First-principles data

DFT (r2SCAN) predicts that TiW3Ta2C6 in P4mm has an a of 3.105 Å and a c of 13.16 Å.
DFT (r2SCAN) predicts that Si substituting for B (next to 4 As) in B4PAs2Sb in R3m (1 in 16) has an a of 3.467 Å, a c of 33.82 Å, an avg. dopant–NN distance (4 neighbors) of 2.282 Å and a change in average atomic volume of 2.916 %.
DFT (r2SCAN) predicts that Co2RhNb2 in P4/mbm has an a of 6.825 Å and a c of 2.975 Å.
DFT (r2SCAN) predicts that Ca-site La in Ga4CuPt3Ca2 in P-4m2 (1 in 8) has an a of 4.258 Å, a c of 10.29 Å, an avg. dopant–NN distance (16 neighbors) of 3.316 Å and a change in average atomic volume of 0.557 %.
DFT (r2SCAN) predicts that Cd substituting for Zn in ZnIn2S2Se2 in P1 (1 in 5) has an a of 5.634 Å, a b of 5.682 Å, a c of 6.954 Å, an avg. dopant–NN distance (4 neighbors) of 2.596 Å and a change in average atomic volume of 1.450 %.
DFT (r2SCAN) predicts that Ru15ZnSi16 in Fm-3m has an a of 11.68 Å.
DFT (r2SCAN) predicts that La3Ba in R-3m has an a of 3.847 Å, a c of 38.77 Å, a density of 5.554 g/cm3, an average distance from each atom to its closest neighbor of 3.732 Å and a minimum interatomic distance of 3.693 Å.
DFT (r2SCAN) predicts that Sb-site Bi in AlInPSb in P3m1 (11.1% Bi) has an a of 4.223 Å, a c of 7.093 Å, an avg. dopant–NN distance (4 neighbors) of 2.763 Å and a change in average atomic volume of 0.468 %.
DFT (r2SCAN) predicts that FeCaBaN2 in C2/m (remark: not the ground state) has an a of 12.57 Å, a b of 4.976 Å, a c of 8.325 Å, a density of 4.405 g/cm3, an average distance from each atom to its closest neighbor of 2.129 Å and a cell angle beta (conventional cell) of 130.8 deg.
DFT (r2SCAN) gives Si substituting for As (site 3 of 4) in In2AlPAs2 in P3m1 (1 in 16) an a of 4.155 Å, a c of 20.55 Å, an avg. dopant–NN distance (4 neighbors) of 2.522 Å and a change in average atomic volume of -0.107 %.
DFT (r2SCAN) predicts that As substituting for Se in ScAuSnS2Se in Cmcm (1 in 6) has an a of 3.886 Å, a b of 13.97 Å, a c of 10.29 Å, an avg. dopant–NN distance (4 neighbors) of 2.667 Å and a change in average atomic volume of -1.095 %.
DFT (r2SCAN) predicts that MnBa2O4 in I4/mmm (remark: not the ground state) has an a of 3.934 Å and a c of 13.23 Å.
DFT (r2SCAN) gives TiZr2HfN4 in P-6m2 an a of 3.117 Å and a c of 10.77 Å.
DFT (r2SCAN) predicts that In-site Li in InN in F-43m (1 in 27) has an a of 4.992 Å, an avg. dopant–NN distance (4 neighbors) of 2.181 Å and a change in average atomic volume of -0.431 %.
hybrid DFT (HSE06) gives Ag substituting for Cu in chalcopyrite CuAlSe2 in I-42d (10% Ag) an a of 5.668 Å, a c of 11.06 Å, an avg. dopant–NN distance (4 neighbors) of 2.616 Å and a change in average atomic volume of 1.240 %.
hybrid DFT (HSE06) predicts that Cr substituting for Hf in HfO2 in P42/nmc (1 in 8) has an a of 3.579 Å, a c of 5.061 Å, an avg. dopant–NN distance (4 neighbors) of 1.825 Å and a change in average atomic volume of -2.258 %.